prereaction complex for the ligand exchange Ti(CH$_3$)Cl$_3$(g) + SiH$_3$N(CH$_3$)$_2$(g) → Ti(N(CH$_3$)$_2$)(CH$_3$)Cl$_2$(g) + SiH$_3$Cl(g), 2S+1 = 1 by ωB97X-D3(BJ) -> distance between the Si and Cl atoms that become bonded in the reaction 3.30 Å, Si-Cl Mayer bond order (bond formed by the reaction) 0.03
transition state for gas-phase ligand exchange between HfH$_2$Cl$_2$ and SiH$_4$ to give HfH$_3$Cl and SiH$_3$Cl, singlet reaction channel by ωB97X-D3(BJ) -> Si···Cl separation in the nascent bond 2.28 Å, Mayer bond order of the forming Si-Cl bond 0.73
reactant complex of the gas-phase addition MoO2(acac)2 + SiH2Cl2 → MoO(SiH2ClO)(acac)2Cl, singlet; acac: acetylacetonate by ωB97X-D3(BJ) -> scissile Si–Cl bond distance 2.05 Å, Mayer bond index of the Si-Cl bond that the reaction cleaves 1.11, distance between the Mo and Cl atoms that become bonded in the reaction 4.15 Å, Mo-Cl Mayer bond order (bond formed by the reaction) 0.00, distance between the Si and O atoms that become bonded in the reaction 2.79 Å, Si-O Mayer bond order (bond formed by the reaction) 0.06
gas-phase addition W((CH3)3CN)2(N(CH3)2)2 + SiH2Cl2 → W(SiH2ClNC(CH3)3)((CH3)3CN)(N(CH3)2)2Cl by ωB97X-D3(BJ) -> distance in the product between the formerly bonded Si and Cl atoms 3.75 Å, Si–Cl Mayer bond order in the product (broken bond) 0.00, length of the new tungsten–chlorine bond in the reaction product 2.45 Å, W–Cl Mayer bond order in the product (new bond) 0.86, length of the new silicon–nitrogen bond in the reaction product 1.71 Å, Si–N Mayer bond order in the product (new bond) 1.10